crystal & space group & functional & remark & mixing enthalpy with respect to I41/amd NaLuO₂ and I41/amd NaLuS₂ [meV per atom] \\
\hline
Na2Lu2S3O & C2 & hybrid DFT (HSE06) & doubtful: the cell's symmetry or starting geometry may have kept it from a lower structure & 129.2 \\